First-principles data

HSE06 hybrid DFT gives ordered Ba0.5Sr0.5InN (space group Imma, No. 74) a volume of 22.4 Å³ per atom.

SevenNet-0 (machine-learned potential) gives HfTaNbC3 (space group Imm2, No. 44) (under uniaxial strain of -1.5% in the [100] direction) a volume of 11.6 Å³ per atom.

HSE06 hybrid DFT predicts that Y2CuAl3 (space group P3m1) has a volume of 20.7 Å³ per atom.

PET-OMAD-S (machine-learned potential) predicts that ordered Zr0.75Ti0.25S2 (space group R-3m, No. 166) has a volume of 21.5 Å³ per atom.

DFT (PBEsol) predicts that BaSrMgIn (space group F-43m, No. 216) has a volume of 35.2 Å³ per atom.

r2SCAN+D3(BJ) predicts that AuF2 (space group Cmce, No. 64) has a volume of 15.2 Å³ per atom.

DFT-LDA predicts that CdIn2SiP4 (space group I-42m, No. 121) has a volume of 22.7 Å³ per atom.

DFT (PBEsol) gives AgTlGeF6 (space group P312, No. 149) a volume of 17.9 Å³ per atom.

DFT (PBEsol) predicts that ZnTaVO6 (space group P1, No. 1) ((001) biaxial strain, ε = +2%) has a volume of 14.7 Å³ per atom.

Stillinger-Weber (force field) gives CdZn4Se2Te3 (space group R3m) (-1% uniaxial strain along [1-100]) a volume of 26.8 Å³ per atom.

DFT (PBEsol) predicts that MgHg3SeTe3 (space group Amm2) has a volume of 32.7 Å³ per atom.

r2SCAN meta-GGA gives BaCaBeSb2 (space group Cmc21) a volume of 30.1 Å³ per atom.

mBEEF predicts that Hf2CAs (space group R3m, No. 160) has a volume of 15.4 Å³ per atom.

DFT-LDA predicts that InGa2P2As (space group I-4m2) (at 3 GPa) has a volume of 21.5 Å³ per atom.

PET-MAD-S 1.6 (machine-learned potential) gives MgHg2Zn2Se5 (space group I-4m2) a volume of 26.1 Å³ per atom.

DFT-LDA gives WRh2Al (space group P4/mmm, No. 123) a volume of 13.5 Å³ per atom.

r2SCAN+D3(BJ) predicts that PtSeSO8 (space group Cm) (remark: doubtful: it relaxed to a cell whose proportions differ from the given one's by over 8%) has a volume of 13.6 Å³ per atom.

PET-MAD-S 1.6 (machine-learned potential) gives Cu3Au3As2 (space group Fmmm, No. 69) a volume of 26.0 Å³ per atom.

HSE06+D3(BJ) gives HfPtS2Se2 (space group P-3m1, No. 164) a volume of 20.9 Å³ per atom.

r2SCAN50+SOC predicts that ordered Hg0.2Zn0.8S0.2Te0.8 (space group R3m, No. 160) (under uniaxial strain of +1% in the [1-100] direction) has a volume of 27.7 Å³ per atom.

PET-MAD-S 1.6 (machine-learned potential) gives Mg5ZnTe6 (space group P-31m, No. 162) (under uniaxial strain of +1% in the [0001] direction) a volume of 26.1 Å³ per atom.

N12 predicts that LaRh (space group P2_1/m, No. 11) has a volume of 23.1 Å³ per atom.

r2SCAN+rVV10 predicts that HfCo2B2 (space group I4/mmm, No. 139) has a volume of 9.9 Å³ per atom.

r2SCAN meta-GGA predicts that Sn4S2SeTe (space group I-4m2) (at 1.5 GPa) has a volume of 26.6 Å³ per atom.